Simulation summary

Within r²SCAN, Pb4SSeTe2 [Pmm2] is found to have a calculated band-gap energy of 0.70 eV.